First-principles data

Bi5La3Mg (P6_3/mcm)
functional: r2SCAN+rVV10
theoretical density: 9.06 g cm⁻³
E_hull (compound itself excluded from the hull): 46 meV per atom
energy of cohesion: 3.92 eV per atom
D(EF): 0.57 per eV per atom

Ge7AsF32 (I-43m)
functional: optB86b-vdW
theoretical density: 3.06 g cm⁻³

HgMg4S5(100) (Cmc2_1)
functional: r²SCAN
semi-local DFT ionization potential (IP): 6.58 eV
electron affinity at the semilocal level: 3.80 eV

Au6CuZn2 (P4_2/mnm), neutral vacant zinc site
functional: r²SCAN
vacancy-induced change in total magnetic moment: 0.00 Bohr magnetons

B4Co4HfZr (P4/mmm)
functional: r²SCAN
bulk elastic modulus: 252 GPa

tetrarooseveltite (AsBiO4)
functional: r²SCAN
surface energy of the most stable (001) termination: 0.61 J/m²

InSc2Te (P6_3/mmc)
functional: r²SCAN
bulk elastic modulus: 62 GPa

Ho2InRh3 (P-3m1)
functional: r²SCAN
remark: 4f moments left out
net spin moment: 0.00 μ_B/atom